OFR2 predicts that Al3 Ni1 Rh2(101) surface in P4/mmm, no. 123 (film thickness 11.2 Å) has a computed band gap of 0.00 eV.